rev-vdW-DF2 gives Bi2SbGaTe6 (Cm) an E_form of -0.2 eV atom⁻¹.
DFT (PBE) predicts that Al₂H (R3̄m) has an E_form of 0.3 eV atom⁻¹.
r²SCAN+SOC gives ferroelectric LiO₃Ta (R3c) (ε_[0001] = +1.6%, uniaxial) a strain-induced change in total energy of 1.976 meV per atom and a uniaxial normal stress (compression negative) of 3.783 GPa.
DFT (PBEsol) predicts that ClCs₂F₆Pb (Fm3̄m) has an atomic volume of 22 Å³ per atom.
r2SCAN meta-GGA gives CCd₃Ga (Pm3̄m) an atomic volume of 20 Å³ per atom.
DFT-LDA gives AlN₄Sc₃ (Cmmm) (ε_[001] = +1%, uniaxial) a first-shell Sc bond distance (max.) of 2.234 Å and a mean transverse normal strain of -0.207 %.
HSE06+D3(BJ)-ATM gives Al₂O₆SrZr (P4/mmm) a calculated E_g (direct) of 3.772 eV.
revPBE gives BaInBO3F2 (P-62c) an electron effective mass of 0.52 m_e.
CHGNet 0.3.0 (machine-learned potential) predicts that Ag₃AuIn₄ (P3m1) (ε_[0001] = +1.6%, uniaxial) has an atomic volume of 22 Å³ per atom.
PET-MAD-S 1.6+D3(BJ) (machine-learned potential) gives C₂PdRb₂ (P3̄m1) (+1.5% (0001) biaxial strain, out-of-plane dimension fixed) a strain-induced change in total energy of 2.185 meV per atom and an average in-plane stress (tensile positive) of 0.872 GPa.
r2SCAN meta-GGA gives La4LuSc3O12 (P-1) a calculated E_g (direct) of 4.364 eV.
DFT (PBE) gives Cd₂Se₃TeZn₂ (Pmm2) (sheared by +1.2% between the [001] and [010] axes) a ⟨d_NN⟩ of 2.567 Å, a smallest first-neighbour distance of tellurium of 2.667 Å and a first-shell Te bond distance (max.) of 2.815 Å.
rev-vdW-DF2 predicts that δ-MoN (P63mc) (+0.75% biaxial strain in the (0001) plane) has a near-Fermi-level density of states (DOS, window half-width ≈ 0.4 eV) of 0.386 states/eV per atom.
In the lab, O2Si (cristobalite, P41212) at ambient pressure shows a density of 2.26 g/cm³ (X-ray density, phase in fly ash sintered at 1200 C, X-ray diffraction). In the lab, O2Si (α cristobalite, P41212) at ambient pressure shows a = 4.97, c = 6.92 Å. DFT (PBEsol) gives α-cristobalite O₂Si (under 7.5 GPa) a lattice parameter a of 4.642 Å, a c of 6.220 Å, a calculated density of 2.978 g/cm^3, a ⟨d_NN⟩ of 1.626 Å, a smallest first-neighbour distance of silicon of 1.626 Å and a first-shell Si bond distance (max.) of 1.631 Å.
r2SCAN meta-GGA predicts that AuMn (Pm3̄m) (ε_[001] = -0.5%, uniaxial) has a magnetic moment per atom of 0.0 Bohr magnetons per atom.
DFT (PBEsol) gives CN₈Si₅ (I4̄) (ε_[001] = -1.5%, uniaxial) a mean transverse normal strain of 0.481 %.